Computed values

With r²SCAN, we obtain for AlLi$_{3}$F$_{6}$ [Pna2$_{1}$, no. 33] an rms displacement u$_{rms}$ of F along [100] at T = 298 K of 0.105 angstrom, an rms displacement u$_{rms}$ of F along [010] at T = 298 K of 0.101 angstrom and a r.m.s. amplitude of thermal vibration of F along the c-axis at T = 298 K of 0.094 angstrom.